Calculated properties

Zr17N18(0001) [R-3m, no. 166] by DFT (r2SCAN) -> E_ad (intact H2O, r2SCAN) -0.37 eV
Ba9Bi2Te6 [P21/c, no. 14] by r2SCAN+rVV10 -> calculated energy gap 0.90 eV
Sr3Ga2O6 [I4/mmm, no. 139] by DFT (r2SCAN) -> area fraction of {001} facets in the Wulff shape 31 %
ordered Hg0.75Zn0.25Se [I-42m, no. 121] by hybrid DFT (HSE06) -> calculated energy gap 0.35 eV